DFT results

SevenNet-0 (machine-learned potential) run on LaPd2As2 (I4/mmm), (100) surface, 6.4 Å film finished: surface energy per unit area = 0.66 J/m^2
revPBE run on FeTi2S4 (C2/m), (110) surface, 9.5 Å film (remark: doubtful: it includes the strain energy of another functional's geometry) finished: surface energy per unit area = 0.68 J/m^2
DFT (r2SCAN) run on silver (#166), (0001) surface, 14.2 Å thick layer finished: surface energy per unit area = 0.91 J/m^2 [lab value: Ag (Fm-3m): mean surface energy 1.14 J/m²]
LAK run on β-diantimony tetroxide, (100) surface, 8.7 Å thick layer (remark: doubtful: it includes the strain energy of another functional's geometry) finished: surface energy per unit area = 1.33 J/m^2
EAM (force field) run on AlCu3 (#11), (010) surface, 5.4 Å thick layer finished: surface energy per unit area = 1.50 J/m^2
DFT-LDA run on WSiGe (#59), (010) surface, 16.0 Å thick layer (remark: doubtful: it includes the strain energy of another functional's geometry) finished: surface energy per unit area = 2.31 J/m^2
WC run on Bi2Sb2Se3Te3 (Cm), (010) surface, 8.4 Å film (remark: doubtful: it includes the strain energy of another functional's geometry) finished: surface energy per unit area = 0.32 J/m^2
DFT (PBEsol) run on AlCuCo (#216), (110) surface, 7.7 Å thick layer finished: surface energy per unit area = 0.77 J/m^2